DFT results

* triclinic Mo3WV4O22 [P1]: DFT-r2SCAN net moment 0.0 μB per atom
* rhombohedral Bi3LuO6 [R-3]: derived from HSE06, and from the study of self-trapping (r2SCAN, with the carrier's self-interaction removed), with any spin-orbit correction calculated band gap, with any spin-orbit shift, less the depth of the self-trapped electron's level 1.24 eV
* cubic Cs3SbSe3(110) surface [P213]: r2SCAN+rVV10 surface energy 0.2 J/m²
* tetragonal Nb3Sc2Ba5Te5 [I4/mmm]: DFT-PBEsol shear modulus 19 GPa, Young's modulus 50 GPa
* triclinic Mo4Cu2Sr3O16 [P-1]: r2SCAN+U density 4.64 g/cm³, energy above competing phases 43 meV/atom
* tetragonal FeMn2 [I4/mmm]: DFT-r2SCAN energy of formation 0.1 eV per atom
* cubic Ni17Co16Lu15 [F-43m]: DFT-r2SCAN net moment 0.5 μB per atom
* monoclinic InO2H2F(001) surface [P21]: HSE06, as a correction to r2SCAN+rVV10 ionisation energy by HSE06 10.04 eV, electron affinity by HSE06 at the most stable face 5.58 eV
* tetragonal CuPt2Pd4Co [P4/mmm]: DFT-r2SCAN (remark: the magnetic order is undecided) largest atomic moment 2.31 μB, magnetisation 0.37 T, size of the spin polarisation at Fermi level 31 %, lead of parallel spins over the best other order 0.0 meV per magnetic atom
* Na5Ta12N20 [C2/m]: DFT-r2SCAN energy of formation -1.1 eV per atom
* triclinic V2CuO6(101) surface: r2SCAN+U+rVV10 ionization potential 8.3 eV
* MnIrPd [P4/nmm]: DFT-r2SCAN volume 14 Å³ per atom